| Compound | Symmetry | System | Theory | Traction (at a rigid opening of 0.15 Å) [GPa] | Traction (at a rigid opening of 0.3 Å) [GPa] | Traction (at a rigid opening of 0.45 Å) [GPa] | Traction (at a rigid opening of 0.6 Å) [GPa] | Traction (at a rigid opening of 0.71 Å) [GPa] | Traction (at a rigid opening of 0.8 Å) [GPa] |
|---|---|---|---|---|---|---|---|---|---|
| CuBe | Pm-3m | cleavage on the (100) plane, cut between atomic planes 1.34 Å apart, with Cu outermost on one side and Be on the other | r2SCAN | 11.6 | 19.0 | 23.4 | 25.3 | 25.7 | 25.3 |